L21 Co2ZnGe, in the FeCo2Ge lattice
functional: SevenNet-0 (machine-learned potential)
lowest ω_opt(Γ) (< 0 if imaginary): 154.9 1/cm